Computed values

Task: estimate the HISS result for an O vacancy near the interface of nitrided SiO2 on Si0.75Ge0.25(110) strained to Si (a-SiO<sub>2</sub> side, 0.6 Å from interface 1, site with 2 Si nearest neighbors) (remark: one site in one model; shallow levels aren't counted).
Answer: thermodynamically stable charge state for all Fermi levels in the Si<sub>0.75</sub>Ge<sub>0.25</sub> gap 0.00 e